Simulation summary

Formula, Space group, Method, Calculated E_gap [eV]
Ag2MnFe2(PO4)3, C2/c, DFT-HSE06, 1.1
cesium aluminum bromide, Pnma, r2SCAN+rVV10, 5.0
NiPt12O16, P-1, DFT-HSE06, 0.0
InVI4, C2/m, DFT-HSE06, 0.0
C5H7N3O2S, P2_1/c, DFT-HSE06, 4.7
C18H33N3O5, P1, r2SCAN+rVV10, 5.1
C18H28CoF6O6, P-1, DFT-HSE06, 3.8
YHSe, P-6m2, DFT-HSE06, 2.3
AgBi3O2(PO4)2, P1, DFT-HSE06, 3.7
CdGaAlTe4, I-4, DFT-HSE06, 2.0
NaGaS3, P21, DFT-HSE06, 3.0
MnScInF6, P312, DFT-HSE06, 4.8